Computed values

| crystal | system | functional | remark | segregation energy from an interstitial site in bulk NiAl (negative if bound) (mean per solute atom) [eV] |
|---|---|---|---|---|
| O at the asymmetric 52.2° grain boundary (3 -4 0)/(2 -11 10) (Σ75) in CsCl-type NiAl | lowest arrangement found, 1.63 solute atoms per nm² | RPBE | not checked against measurements; the solute changed the boundary's structure; counted from an added atom in the bulk, though it's lower there on a host's site; a lower structure may exist; may depend on the cell's size | -2.45 |